Calculated properties

amorphous Si62Sr32Al6 oxide
functional: r2SCAN+rVV10
remark: a learned potential made the glass
harmonic heat capacity (100 K): 0.253 J/(g K)
harmonic heat capacity (150 K): 0.367 J/(g K)
harmonic heat capacity (200 K): 0.458 J/(g K)
harmonic heat capacity (250 K): 0.531 J/(g K)
harmonic heat capacity (300 K): 0.592 J/(g K)
harmonic heat capacity (400 K): 0.681 J/(g K)

amorphous 41B₂O₃·23Y₂O₃·36.1MgO
functional: r2SCAN with HSE06's shift
remark: a learned potential made the glass
calculated Tauc gap: 6.537 eV
refractive index at 633 nm: 1.722

amorphous 44.3Al₂O₃·19.7P₂O₅·36.1SiO₂
functional: r2SCAN with HSE06's shift
remark: a learned potential made the glass
calculated Tauc gap: 6.617 eV
refractive index at 633 nm: 1.533

Fe₅₂Co₁₈B₈P₂₂ metallic glass
functional: r²SCAN
remark: a learned potential made the glass
harmonic heat capacity (100 K): 0.247 J/(g K)
harmonic heat capacity (150 K): 0.347 J/(g K)
harmonic heat capacity (200 K): 0.405 J/(g K)
harmonic heat capacity (250 K): 0.440 J/(g K)
harmonic heat capacity (300 K): 0.463 J/(g K)
harmonic heat capacity (400 K): 0.488 J/(g K)

amorphous Sn39Ga37In24 oxide
functional: r²SCAN
remark: a learned potential made the glass
static dielectric constant: 14.065

a-Ge₂₀As₁₉Te₆₁
functional: r2SCAN with HSE06's shift
remark: a learned potential made the glass; this method failed a lab check: Tauc gap, between like materials
calculated Tauc gap: 0.562 eV

a-(In₂O₃)₀.₃₆₂(ZnO)₀.₄₆₂(Ga₂O₃)₀.₁₇₇
functional: r2SCAN+rVV10
remark: a learned potential made the glass
density: 6.21 g/cm³

Co₇₆Sc₁₁Si₁₃ metallic glass
functional: r²SCAN
remark: a learned potential made the glass
density: 7.313 g/cm³
mean coordination: 12.35
mean bond length: 2.578 Å
formation energy: -0.111 eV/atom